Calculated properties

Formula  System  Theory  Remark  ⁶⁹Ga A-tensor eigenvalue of least magnitude [MHz]  ⁶⁹Ga principal hyperfine coupling constant (second largest in magnitude) [MHz]  ⁶⁹Ga A-tensor eigenvalue of largest magnitude [MHz]
alpha-gallium nitride  B substituting for Ga neighboring Ca substituting for Ga, charge 0, spin 1/2, about Cs symmetry, nucleus: Ga with 4 N at 1.95 Å, 3.46 Å from the atom with the most spin  HSE06  the isotropic part lacks core polarization  -7.93  -9.14  -9.57
monoclinic gallium oxide  S substituting for O, charge +1, spin 1/2, on the O site with 3 Ga at a mean 1.91 Å, about C1 symmetry, nucleus: Ga with 6 O at 1.92 to 2.06 Å, 3.25 Å from the atom with the most spin  HSE06  this charge is never the stable one; the isotropic part lacks core polarization  -22.4  -23.1  -23.9